α-Hg2MoO4 in C2/c, +0.8% uniaxial strain along [001] by r2SCAN+rVV10 => electron effective mass 0.59 m₀
ScPb2TaO6 in Pmm2, uniaxial ε_[100] = -3%, ε⊥ = 0 by r2SCAN => electron effective mass 0.34 m₀
molybdenum trioxide, sheet by PBEsol (remark: doubtful) => electron effective mass 0.57 m₀
Ba4Zn2AsPBi2 in Cm, (001) in-plane biaxial strain of -1.5% by PBE+D3(BJ) => electron effective mass 0.47 m₀
Mg2TiSnO6 in R3, (10-10) in-plane biaxial strain of -2.4% by LDA+U => electron effective mass 0.68 m₀
Zn4Sn2SiGeN8 in P1, (001) in-plane biaxial strain of -1% by PW91 => electron effective mass 0.16 m₀
Mn2P2O7 in P21/c, -0.8% biaxial strain in the (001) plane by RPBE (remark: not the ground state) => electron effective mass 3.50 m₀
InGaO3 in Cm, uniaxial strain ∥ [010]: +2% by revPBE => electron effective mass 0.19 m₀